First-principles data

crystal & symmetry & theory & result \\
\hline
Na2MnSn2S6 & C2/m, #12 & r²SCAN shifted to the HSE06 gap & refractive index at 589 nm (perpendicular to the ab plane) 2.32; refractive index at 589 nm (at 45° from b) 2.61; refractive index at 589 nm (at 45° from a) 2.64 \\
Tl3Sr2UTe6 & C2/m, #12 & r²SCAN+rVV10 shifted to the HSE06 gap & refractive index at 589 nm (at 4° from a) 2.87; refractive index at 589 nm (along b) 2.88; refractive index at 589 nm (nearly perpendicular to the ab plane) 3.22 \\
Bi10Mo3O24 & C2 & r²SCAN shifted to the HSE06 gap & refractive index at 589 nm (at 4° from c) 2.34; refractive index at 589 nm (along b) 2.35; refractive index at 589 nm (nearly perpendicular to the bc plane) 2.36 \\
KMgRhCl6 & P312, #149 & r²SCAN+rVV10 shifted to the HSE06 gap & refractive index at 589 nm (across c) 1.88; refractive index at 589 nm (along c) 1.83 \\
Ra3Nb2VO9 & P-3m1, #164 & r²SCAN+U shifted to the HSE06 gap & refractive index at 589 nm (across c) 3.20; refractive index at 589 nm (along c) 3.59 \\
NaLi3Si6 & Pnma, #62 & r²SCAN shifted to the HSE06 gap & refractive index at 589 nm (along a) 4.54; refractive index at 589 nm (along b) 4.87; refractive index at 589 nm (along c) 4.79 \\
AgUSe3 & R-3, #148 & r²SCAN+rVV10 shifted to the HSE06 gap & refractive index at 589 nm (across c) 3.66; refractive index at 589 nm (along c) 3.36 \\
Tl3LaPu2Te6 & C2/m & r²SCAN+rVV10 shifted to the HSE06 gap & refractive index at 589 nm (nearly perpendicular to the ab plane) 3.14; refractive index at 589 nm (along b) 3.34; refractive index at 589 nm (at 6° from a) 3.36 \\
Y2S3 & P21/m, #11 & r²SCAN shifted to the HSE06 gap & refractive index at 589 nm (at 3° from a) 2.62; refractive index at 589 nm (along b) 2.64; refractive index at 589 nm (nearly perpendicular to the ab plane) 2.65 \\
C10H8O4 & C2/c, #15 & r²SCAN+rVV10 shifted to the HSE06 gap & refractive index at 589 nm (along b) 1.66; refractive index at 589 nm (at 54° from c) 1.70; refractive index at 589 nm (at 17° from a) 1.82 \\
UOCl2 & Pbam, #55 & r²SCAN+U shifted to the HSE06 gap & refractive index at 589 nm (along a) 1.98; refractive index at 589 nm (along b) 2.02; refractive index at 589 nm (along c) 2.04 \\
Rb3CeAc3O8 & R-3m, #166 & r²SCAN shifted to the HSE06 gap+SOC & refractive index at 589 nm (across c) 1.86; refractive index at 589 nm (along c) 1.74 \\